Calculations on GeCl4 on clean Mo(110) (coverage 0.89 per nm², reacted: split into Ge (on Mo) and 4 × Cl (on Mo), 4 Ge-Cl bonds opened) with r²SCAN+rVV10 yield a shortest Ge-Mo bond length between adsorbate and surface of 2.49 angstrom and a shortest Cl-Mo bond length between adsorbate and surface of 2.44 angstrom.